{"formula": "amorphous InGaZnO4 (cooled at 270 K/ps)", "case": "O atom (bonded to 1 Ga and 3 Zn; 3.07 Å from the defect) at an O vacancy (charge 0; the missing O was bonded to 2 In and 2 Zn; nearest metals Zn at 1.7 Å, In at 1.9 Å, In at 2.1 Å, Zn at 2.6 Å and Zn at 3.2 Å)", "xc": "r2SCAN", "remark": "not checked against measurements; a learned potential made the glass; with the core hole its sign may differ", "O 1s XPS binding energy shift (initial-state approximation) referenced to the mean of all O sites in the defect-free film [eV]": 0.33, "initial-state O 1s core-level binding energy shift relative to the same atom in the defect-free structure [eV]": 0.00}